Formula & Symmetry & Case & Method & Remark & Result \\
\hline
SiO$_{2}$/4H-SiC(1-100) interface & - & Si atom (bonded to 3 O at 1.59 to 1.91 Å and 1 C at 1.87 Å; 2.7 Å from the defect's centre; 0.7 Å into the amorphous SiO2 from the interface) at an O vacancy (charge +2; 0.3 Å into the amorphous SiO2 from the interface) in a stack & PBEsol ΔSCF on HSE06 geometries & atoms' shifts narrowly missed their lab check; one small model of the interface; the frozen core made Si's shifts 12% too large in test molecules & Si 2p BE shift vs. the same atom without the defect 1.69 eV; Si 2p ΔBE, initial-state part (with defect minus without, same atom) 1.96 eV; Si 2p chemical shift due to final-state effects, relative to the same atom in the defect-free system -0.27 eV \\
HfO$_{2}$/SiO$_{2}$ gate stack on Si(001) & - & Si atom (bonded to 3 Si at 2.34 to 2.40 Å and 1 Al at 2.38 Å; bonded to the added Al; 1.7 Å into the Si from the Si/SiO2 interface at the channel's upper face) at a Si dangling bond (backed by two Si and one O) with Al in place of the Si (charge 0; 0.7 Å into the Si from the Si/SiO2 interface at the channel's upper face) in a stack & PBEsol ΔSCF on HSE06 geometries & atoms' shifts narrowly missed their lab check; one small model of the interface; the frozen core made Si's shifts 12% too large in test molecules & silicon 2p core-electron binding energy relative to its average inside the Si with the defect absent -0.36 eV; initial-state (IS) core-level shift ΔE$_{IS}$ of Si 2p, with the mean binding energy inside the defect-free silicon taken as zero -0.43 eV; Si 2p XPS shift, screening part (ref. average peak position inside defect-free silicon) 0.07 eV \\
4H-silicon carbide & - & Ti$_\text{Si}$–V$_\text{C}$ pair, 4H polytype, charge +2, on the C site with 4 Si at 1.88 to 1.90 Å and the Si site with 4 C at 1.88 to 1.89 Å, atom: Si with 3 C at 1.84 to 1.86 Å, 2.0 Å from the defect & PBEsol ΔSCF on r2SCAN geometries & such values missed their lab check; the frozen core may make Si's shifts 10 to 20% too large & Si 2p core-level shift relative to the same site in the perfect crystal 0.87 eV; ΔE$_{B}$(Si 2p) relative to the perfect-crystal Si site average 0.89 eV \\
SiO$_{2}$ on Si$_{0.75}$Ge$_{0.25}$(110) pseudomorphic to Si & - & Si atom (bonded to 1 P at 2.34 Å, 2 Si at 2.35 to 2.36 Å and 1 Ge at 2.45 Å; bonded to the added P; 0.8 Å into the Si0.75Ge0.25 from the interface) at a Si dangling bond (backed by two O and one Si) with P in place of the Si (charge 0; 1.5 Å into the amorphous SiO2 from the interface) in a stack & PBEsol ΔSCF on HSE06 geometries & atoms' shifts narrowly missed their lab check; one small model of the interface; the frozen core made Si's shifts 12% too large in test molecules & ΔBE(Si 2p) vs. the interior average of defect-free Si$_{0.75}$Ge$_{0.25}$ -0.13 eV; initial-state part of ΔE$_{B}$(Si 2p) w.r.t. the mean E$_{B}$ of interior sites in Si$_{0.75}$Ge$_{0.25}$ with the defect absent -0.23 eV; screening contribution to the Si 2p core-level shift, referenced to the average inside the Si$_{0.75}$Ge$_{0.25}$ without the defect 0.10 eV \\
wurtzite aluminum nitride & P6$_{3}$mc & Li$_\text{Al}$–Si$_\text{Al}$ pair, charge -1, atom: Si with 4 N at 1.70 to 1.80 Å, part of the defect & HSE06 ΔSCF on r2SCAN geometries & such values missed their lab check; the frozen core may make Si's shifts 10 to 20% too large & Si 2p core-level binding energy shift relative to substitutional Si on the Al site in charge state +1 -1.22 eV \\
HfO$_{2}$/SiO$_{2}$/Si$_{0.5}$Ge$_{0.5}$(001) (channel strained to Si) & - & Si atom (bonded to 2 O at 1.64 to 1.66 Å, 1 Si at 2.31 Å and 1 Ge at 2.33 Å; bonded to the added O; 0.8 Å into the Si0.5Ge0.5 from the Si0.5Ge0.5/SiO2 interface at the channel's upper face) at a Si dangling bond (backed by one Ge, one O and one Si) with added OH (charge 0; 0.2 Å into the amorphous SiO2 from the Si0.5Ge0.5/SiO2 interface at the channel's upper face) in a stack & r2SCAN ΔSCF on HSE06 geometries & atoms' shifts narrowly missed their lab check; one small model of the interface; the alloy is an ordered stand-in; the frozen core made Si's shifts 12% too large in test molecules & Si 2p BE shift vs. the same atom without the defect 0.50 eV \\
Si$_{0.5}$Ge$_{0.5}$ grown pseudomorphically on Si(001) & - & Si atom (bonded to 2 Si at 2.35 to 2.48 Å and 1 Ge at 2.40 Å; 2.1 Å from the defect's centre; 6.3 Å into the Si0.5Ge0.5 from the interface) at a Ge vacancy (charge 0; 4.9 Å into the Si0.5Ge0.5 from the interface) in a stack & HSE06 ΔSCF & atoms' shifts narrowly missed their lab check; one small model of the interface; the frozen core made Si's shifts 12% too large in test molecules & ΔBE(Si 2p) vs. the interior average of defect-free Si$_{0.5}$Ge$_{0.5}$ 0.04 eV \\
SiO2 on Si3N4 & - & Si atom (bonded to 4 N at 1.79 to 1.88 Å and 1 Si at 2.40 Å; bonded to the added Si; 6.2 Å into the amorphous Si3N4 from the other interface) at interstitial Si (charge 0; 6.6 Å into the amorphous Si3N4 from the interface) in a stack & HSE06 ΔSCF & atoms' shifts narrowly missed their lab check; one small model of the interface; includes a wider rearrangement of the stack; a bond of the stack has broken; the frozen core made Si's shifts 12% too large in test molecules & Si 2p core-level shift with respect to the mean binding energy in the interior of a-Si$_{3}$N$_{4}$ without the defect -0.76 eV \\
HfO$_{2}$/SiO$_{2}$/Si$_{0.75}$Ge$_{0.25}$(001) (channel strained to Si) & - & Si atom (bonded to 1 H at 1.47 Å, 2 Si at 2.34 to 2.35 Å and 1 Ge at 2.39 Å; bonded to the added H; 1.5 Å into the Si0.75Ge0.25 from the Si0.75Ge0.25/SiO2 interface at the channel's upper face) at a Si vacancy with added 4 H (charge 0; 3.0 Å into the Si0.75Ge0.25 from the Si0.75Ge0.25/SiO2 interface at the channel's upper face) in a stack & PBEsol ΔSCF on HSE06 geometries & atoms' shifts narrowly missed their lab check; one small model of the interface; the alloy is an ordered stand-in; the frozen core made Si's shifts 12% too large in test molecules & Si 2p BE shift vs. the same atom without the defect -0.10 eV; Si 2p ΔBE, initial-state part (with defect minus without, same atom) -0.32 eV; Si 2p chemical shift due to final-state effects, relative to the same atom in the defect-free system 0.22 eV \\
orthorhombic Hf0.5Zr0.5O2(100) on amorphous SiO2 & - & Si atom (bonded to 4 O at 1.57 to 1.65 Å; 3.5 Å from the defect's centre; 0.9 Å into the amorphous SiO2 from the interface) at an O vacancy with 2 Al in place of Hf and Zr beside it (charge 0; 1.1 Å into the orthorhombic Hf0.5Zr0.5O2 from the interface) in a stack & r2SCAN ΔSCF on HSE06 geometries & atoms' shifts narrowly missed their lab check; one small model of the interface; the alloy is an ordered stand-in; the frozen core made Si's shifts 12% too large in test molecules & Si 2p core-level shift with respect to the mean binding energy in the interior of a-SiO$_{2}$ without the defect 0.13 eV \\
m-HfO$_{2}$(001) on a-SiO$_{2}$ & - & Si atom (bonded to 4 O at 1.57 to 1.88 Å; 1.7 Å from the defect's centre; 3.8 Å into the amorphous SiO2 from the interface) at an O vacancy (charge +2; 4.6 Å into the amorphous SiO2 from the interface) in a stack & HSE06 ΔSCF & atoms' shifts narrowly missed their lab check; one small model of the interface; the frozen core made Si's shifts 12% too large in test molecules; not converged with the cell's size & Si 2p BE shift vs. the same atom without the defect 2.28 eV \\
nitrided SiO2 on Si(001) & - & Si atom (bonded to 1 O at 1.66 Å, 1 S at 2.12 Å and 2 Si at 2.34 to 2.35 Å; bonded to the added S; 1.2 Å into the Si from the interface) at a regular Si-Si bond with added S (charge 0; 0.9 Å into the Si from the interface) in a stack & HSE06 ΔSCF & atoms' shifts narrowly missed their lab check; one small model of the interface; the frozen core made Si's shifts 12% too large in test molecules & silicon 2p core-electron binding energy relative to its average inside the Si with the defect absent 1.49 eV \\
β-gallium oxide & - & Ca$_\text{Ga}$–Si$_\text{Ga}$ pair, charge 0, on the Ga site with 6 O at 1.94 to 2.07 Å and the Ga site with 4 O at 1.84 to 1.87 Å, atom: Si with 4 O at 1.61 to 1.66 Å, part of the defect & PBEsol ΔSCF on r2SCAN geometries & such values missed their lab check; the frozen core may make Si's shifts 10 to 20% too large & Si 2p core-level binding energy shift relative to substitutional Si on the Ga site in charge state +1 -0.42 eV \\
a-SiO$_{2}$/a-InGaZnO$_{4}$ stack (model 2) & - & Si atom (bonded to 1 F at 1.58 Å and 3 O at 1.62 to 1.64 Å; bonded to the added F; 0.9 Å into the amorphous SiO2 from the interface) at an O vacancy with added 2 F (charge 0; at the interface) in a stack & r2SCAN ΔSCF on HSE06 geometries & atoms' shifts narrowly missed their lab check; one small model of the interface; the frozen core made Si's shifts 12% too large in test molecules & Si 2p BE shift vs. the same atom without the defect 0.61 eV \\